Simulation summary

Formula	Theory	Remark	Result
single Ge adatom on clean Si(100)-p(2×2) with buckled dimers	r²SCAN+rVV10	probably depends on the cell's size	nearest Si neighbor distance at the minimum-energy binding site 2.45 Å; adatom height at the lowest-energy site, relative to the outermost atom of the clean surface 0.74 Å; Bader charge at the most stable site 0.10 e; abs(μ_spin) on the adatom (Hirshfeld, lowest site) 0.01 Bohr magnetons
lone Au adatom on the bare (010) face of NiSi (space group No. 62 in the Pnma setting, b shortest)	r²SCAN+rVV10	the thin slab distorts; the surface is metastable, as it has a lower form	nearest Si neighbor distance at the minimum-energy binding site 2.38 Å; adatom height at the lowest-energy site, relative to the outermost atom of the clean surface 1.13 Å; Bader charge at the most stable site -0.68 e; abs(μ_spin) on the adatom (Hirshfeld, lowest site) 0.00 Bohr magnetons
a single Si adatom on bare CoSi2(111), ending in a Si-Co-Si trilayer	r²SCAN+rVV10	-	nearest Si neighbor distance at the minimum-energy binding site 2.41 Å; adatom height at the lowest-energy site, relative to the outermost atom of the clean surface 0.76 Å; Bader charge at the most stable site 0.17 e; abs(μ_spin) on the adatom (Hirshfeld, lowest site) 0.00 Bohr magnetons
lone copper adatom at a B step on Cu(111) whose edge has silicon in every second site	r²SCAN+rVV10	the added element's arrangement is assumed	d(Si)_min at the bottom of the step 2.35 Å; Bader atomic charge at the step foot 0.01 e; absolute Hirshfeld spin magnetic moment at the base of the step 0.00 Bohr magnetons
single rhodium adatom on rhodium (111) with silicon on a quarter of the top-layer lattice sites	GGA-PBEsol	the added element's arrangement is assumed	nearest Si neighbor distance at the minimum-energy binding site 2.19 Å; adatom height at the lowest-energy site, relative to the outermost atom of the clean surface 1.49 Å; Bader charge at the most stable site -0.47 e; abs(μ_spin) on the adatom (Hirshfeld, lowest site) 0.00 Bohr magnetons
lone iridium adatom at a B step on Ir(111) whose edge has silicon in every second site	r²SCAN+rVV10	the adatom is metastable, as it's lower once it enters or rearranges the surface; the added element's arrangement is assumed	d(Si)_min at the bottom of the step 2.26 Å; Bader atomic charge at the step foot -0.63 e; absolute Hirshfeld spin magnetic moment at the base of the step 0.01 Bohr magnetons